Computed values

compound, space group, case, method, remark, result, experimental value
cubic Al2 Pt1 Ti1, "Fm-3m, No. 225", -, DFT-HSE06, -, calculated Eg 0.00 eV, -
Zr4CdGa, I422, +2% uniaxial strain along [110], DFT (LDA), -, mean density of states in a window of roughly ±0.2 eV centred on EF 1.035 states/eV per atom, -
triclinic Mg5 S2 Se3 Te1 Zn1, "P1, No. 1", -, AM05, -, mean atomic volume 25.5 Å3/atom, -
monoclinic Ag1 Cu2 Gd3 O6, "C2/m, No. 12", -, DFT-HSE06, -, calculated Eg 3.73 eV, -
Ti3In2, R-3m, -, DFT-PBEsol, -, lowest optical phonon frequency at Γ (imaginary shown as negative) 108.9 cm-1, -
monoclinic Ga1 Se1, "C2/m, No. 12", -, HSE06+D3(BJ), -, enthalpy of formation -0.66 eV per atom, "Ga1 Se1 (phase not stated): formation enthalpy -146.4 kJ/mol, or -0.7587 eV/atom (298 K)"
W2Nb5, R-3m, -, DFT-HSE06, -, enthalpy of formation -0.02 eV per atom, -
trigonal Cd2 Hg1 S6 Zn3, "P3m1, No. 156", -, DFT-r2SCAN, -, lowest optical phonon frequency at Γ (imaginary shown as negative) 22.79 cm-1, -
tetragonal Ag1 Ir1 Sc2, "P4/mmm, No. 123", -, DFT-r2SCAN, -, unit cell dimension a 3.188 Å; c-axis lattice parameter 7.180 Å; theoretical density 8.877 g/cm3; ⟨dNN⟩ 2.835 Å, -
InBP2, R3m, +1.2% uniaxial strain along [1-100], DFT-PBEsol, -, mean density of states in a window of roughly ±0.2 eV centred on EF 0.090 states/eV per atom; energy relative to the unstrained structure 0.643 meV per atom; stress along the uniaxial loading direction (positive for tension) 1.040 GPa, -
trigonal H6 Ir1 K2 Li1, "P-3m1, No. 164", -, MACE-MPA-0 (machine-learned potential), without LO-TO splitting, top zone-centre optical mode 1954 cm-1, -
ScC3O6H3, R3m, -, DFT-HSE06, -, calculated Eg 5.38 eV, -
Cd4HgS4Te, Imm2, -1% biaxial strain in the (001) plane, DFT-PBEsol, -, mean atomic volume 26.4 Å3/atom, -
trigonal Ba3 Ge1 O9 Sn2, "P-3m1, No. 164", at the lattice parameters of Ba₃PbSn₂O₉, DFT-PBEsol, -, lowest optical phonon frequency at Γ (imaginary shown as negative) 77.22 cm-1, -
monoclinic Ge2 Pb1 Si5, "Cm, No. 8", -, DFT (LDA), -, mean density of states in a window of roughly ±0.2 eV centred on EF 0.041 states/eV per atom, -
YZrAl6, P-6m2, -, DFT-r2SCAN, doubtful, ab-plane electron-phonon resistivity at 300 K 111.8 μΩ cm; c-axis resistivity due to electron-phonon scattering at 300 K 27.73 μΩ cm; electron-phonon mass enhancement parameter λ 0.256; electron mean free path λ (300 K) 15.37 nm, -